ilmenite-type O3SiZn, -1.5% axial strain in the [1-100] direction | MACE-MPA-0 (machine-learned potential) | strain energy per atom 1.837 meV/atom | uniaxial normal stress (compression negative) -4.152 GPa
InGa3P4 [R3m] | PBE | reciprocal of the direction-averaged inverse hole effective mass 0.204 m_0